CCSD(T)//ωB97X-D3(BJ) run on gas-phase ion-pair formation e⁻ + GaMe(OH)2 → Ga(OH)2⁻ + CH3⁺ + e⁻ (remark: not checked against measurements) finished: thermochemical threshold E_th(0 K) = 11.00 eV
HISS run on a-InGaZnO₄ with interstitial O, at a site where it rests at charge 0 as a peroxide ion, with O bonded to Ga at 1.91 Å, Ga at 2.08 Å, and O bonded to Zn at 2.00 Å, In at 2.17 Å (remark: a learned potential made the glass; not checked against measurements, and a related check on crystals missed; one site in one model; includes a lasting rearrangement of the glass) finished: (0/2-) level's depth below the conduction band minimum = 1.47 eV, (0/2-) level relative to the valence band maximum = 1.82 eV
HSE06 (relaxed in HSE06) run on amorphous indium zinc oxide (5:1 In:Zn) with one O replaced by Cl, at an O site originally bonded to In at 2.04 Å, In at 2.11 Å, In at 2.15 Å, Fermi level at the conduction band minimum, against ½Cl2 and ½O2 (remark: a learned potential made the glass; not checked against measurements; one site in one model) finished: E_form, charge state +1 = 0.81 eV
scalar-relativistic r²SCAN run on pair of neutral Ge and W atoms in vacuum, lowest electronic state found finished: energy of the second-lowest electron configuration found relative to the lowest at r = 2 Å = 0.05 eV, energy of the second-lowest electron configuration found relative to the lowest at r = 2.2 Å = 0.19 eV